- a-InGaO (In:Ga = 2:1), In atom (bonded to 5 O; 3.90 Å from the defect) at an O vacancy (charge +2; the missing O was bonded to 4 In; nearest metals In at 2.3 Å, In at 2.4 Å, In at 2.5 Å, In at 2.8 Å and In at 3.0 Å): LAK on r²SCAN geometries (remark: such values missed their lab check, which had only other elements; a learned potential made the glass) nuclear quadrupole interaction constant C_Q(¹¹⁵In) -110 MHz
- V_O near the interfaces of SiO2 on polar-terminated Al0.25Ga0.75N, 1.4 Å into the a-SiO2 layer from interface 1 with the (0001) metal face of Al0.25Ga0.75N, bonded to 1 Ga and 2 Si: HSE06 (remark: one site in one model; the carrier is trapped on other atoms nearby; this method missed its lab check) isotropic Ga-69 hyperfine coupling constant of the atom with the largest spin density, charge state +1 4064.3 MHz
- substitutional Ga on the Ta site in amorphous Ir45Ta55, averaged over the different sites: RPBE on r²SCAN geometries (remark: the same calculation in r2SCAN missed its lab check; a learned potential made the glass; some hops end in hardly any well; only 2 sites gave a value; sites were chosen for an easy hop of the host's atom) excess activation energy of vacancy-mediated hopping over Ta's own (hop barrier difference less vacancy binding) -0.20 eV
- conversion of Mo((CH3)3CN)2(NH3)* to Mo((CH3)3CN)2* + NH3* on the Mo/N-terminated (001) facet of β-Mo2N: harmonic transition-state theory on rev-vdW-DF2 (remark: this method missed its lab check on barriers; the program warned about an electronic state) decadic logarithm of the forward rate coefficient in s⁻¹ at 200 °C 11.2, decadic logarithm of the forward rate coefficient in s⁻¹ at 300 °C 11.7, decadic logarithm of the forward rate coefficient in s⁻¹ at 400 °C 12.0, common logarithm of the rate constant of the back reaction in s⁻¹ per site, at 300 °C and unit coverages 4.9
- GaN(0001) with 0.75 ML OH and 0.25 ML H2O on top Ga sites, recoil ejection of Ga(OH) from the surface, whole Ga(OH) group kicked along the outward surface normal, 3 Ga–N bonds to the surface, group's Ga atom 2.34 Å below the topmost atom, 1.05 nm² cell, 0 K: PBEsol on r²SCAN geometries (remark: not checked against measurements) single-point removal energy of neutral Ga(OH) with no geometry optimization 7.24 eV
- cubic diamond (C), S_{C}–S_{C}, paramagnetic S = 1/2 center, net charge +1, roughly C2h geometry: DD-PBE0 on HSE06 geometries total carbon spin population 0.58 electrons, total sulfur spin population 0.41 electrons
- W interfacial diffusion along the coincidence boundary between Ir(111) and 3C-SiC(111) terminated by Si, coincidence-site match of 4:3 surface cells, θ = 30°, SiC strain 1.9%, 1.9%: r²SCAN (remark: this method missed its lab check; an idealized interface) Q along [-101] (formation + migration) 4.38 eV, Q along [1-21] (formation + migration) 4.38 eV, minimum activation energy over directions, referenced to bulk diffusion -0.48 eV, E_a,gb(min) − E_a,bulk + ΔE_seg -0.54 eV
- gaseous SiCl3(NH3), name: amminetrichlorosilicon: G0W0@ωB97X-D3(BJ)//ωB97X-D3(BJ) (remark: not checked against measurements) negative of the energy of occupied level 13 relative to vacuum, counted from the highest, degenerate levels grouped 14.4 eV, negative of the energy of occupied level 14 relative to vacuum, counted from the highest, degenerate levels grouped 16.8 eV, negative of the energy of occupied level 15 relative to vacuum, counted from the highest, degenerate levels grouped 17.2 eV, negative of the energy of occupied level 16 relative to vacuum, counted from the highest, degenerate levels grouped 18.1 eV, negative of the energy of occupied level 17 relative to vacuum, counted from the highest, degenerate levels grouped 24.7 eV, negative of the energy of occupied level 18 relative to vacuum, counted from the highest, degenerate levels grouped 25.7 eV
- a free-standing (100) film of 6 cation layers cut from β (C2/m) Ga2O3, indexed on a 12.2 × 3.0 × 5.8 Å cell, 2×1 cell, with 5 H2O taken up on each face per 35 Å² cell: r²SCAN on r²SCAN+rVV10 geometries (remark: not checked against measurements; some molecules are loosely bound and turn easily; sensitive to the arrangement of H) abs. face-to-face vacuum-level offset 0.06 eV
- step Ir(1,5-COD)(Cp)* ⟶ Ir(cyclo[CCH2CH2CHCHCH2CH2CH])(Cp)* + H* on the (100) surface of Ir, cod: 1,5-cyclooctadiene: harmonic transition-state theory on optB88-vdW//rev-vdW-DF2 (remark: the same calculation in rev-vdW-DF2 missed its lab check on barriers) decadic logarithm of the forward rate coefficient in s⁻¹ at 200 °C 6.4, decadic logarithm of the forward rate coefficient in s⁻¹ at 300 °C 7.6, decadic logarithm of the forward rate coefficient in s⁻¹ at 400 °C 8.4, log10 of the fraction of gas-phase collisions with the surface that lead to reaction at 300 °C 0.0
- a-GaZnO (Ga:Zn = 1:5), Zn atom (bonded to 4 O; 3.64 Å from the defect) at interstitial H (charge -1; as H on metal; nearest metals Zn at 1.6 Å, Zn at 1.6 Å, Zn at 2.8 Å, Zn at 2.9 Å and Zn at 3.2 Å): LAK on r²SCAN geometries (remark: such values missed their lab check; a learned potential made the glass; usually not the lowest form at this charge; includes a lasting rearrangement of the glass) C_Q(⁶⁷Zn) 30.6 MHz
- antipolar orthorhombic (Pbca) ZrO2 doped with 6.25 cat.% Nd, charge-compensated by oxygen vacancies on 1.56% of the O sites, on a (001) polar-phase template at +2% epitaxial strain, in its own energetically favored orientation, one Zr30Nd2O63 quasirandom configuration: HSE06 on r²SCAN+rVV10 geometries (remark: not checked against measurements) relative energy (polar Pca2_1 film = 0) -4.7 meV per formula unit
- ordered Hf0.5Zr0.5O2 in No. 7, S_{O} defect, at an O site coordinated by 2 Hf and 2 Zr (mean distance 2.19 Å), magnetic moment 0 μB in charge state +6 and 1 μB in charge state +5: HISS (remark: it has rearranged away from the named sites; one charge is never the lowest (negative U); an unsure charge correction; a lower structure may be missing; the host also self-traps holes; such values missed their lab check) vertical emission energy for radiative hole capture at charge state +5 0.80 eV, E_abs for hole photoemission to the valence band from q = +6 (vertical) 5.36 eV
- α-quartz SiO2(10-10) with 7.6 vicinal silanols per nm², surface O atom (bonded to H and Si, and to In of the adsorbate; donating an H bond to O; level with the adsorbate-free surface's top heavy atom) beside intact adsorbed InMe3, coverage 0.76 per nm²: PBEsol ΔSCF on r²SCAN+rVV10 geometries (remark: its lab check passed, but had no case like this) BE(O 1s) relative to E_vac of the surface prior to adsorption (single-line experimental calibration) 538.27 eV, binding energy offset of the oxygen 1s photoemission peak from the substrate's own peak 0.20 eV
- perovskite (SrZrO3)_8 cell with In occupying 1 and Ta occupying 1 of the Zr positions, most favorable arrangement found, cell and ions relaxed, space group P-1, referred to pseudo-cubic axes a ≤ b ≤ c: PBEsol on r²SCAN+rVV10 geometries (remark: not checked against measurements) a-axis Born effective charge averaged over the Sr atoms 2.46 e, ⟨Z*_bb⟩ of Sr 2.51 e, mean Born effective charge Z*_cc of Sr 2.54 e, a-axis Born effective charge averaged over the Zr atoms 5.89 e, ⟨Z*_bb⟩ of Zr 5.88 e, mean Born effective charge Z*_cc of Zr 5.92 e
- reaction of aqueous HF2⁻ with Si(SiH3)3-Cl (a cluster model of Si after halogen etching) that breaks the Si-Cl bond, no extra explicit H2O, [etchant] = 1 M, associative mechanism: ωB97M-V/SMD//B3LYP-D4 (remark: this method missed its lab check; with so few waters the separated reactants lie too high, so the etchant seems too reactive) electronic energy of the pre-reaction complex with respect to the separated reactants -12.5 kJ mol⁻¹, E_el(adduct intermediate) − E_el(separated reactants) -70.5 kJ mol⁻¹, electronic energy of the product complex relative to the isolated reactants -81.5 kJ mol⁻¹